Computed values

Formula, Space group, Case, Functional, Remark, Planar fault energy [mJ/m²]
SiC, F-43m, "coherent twin boundary on (111), a rotation twin, under 2% tensile biaxial strain in the plane", PBEsol on r²SCAN geometries, not checked against measurements, -2.0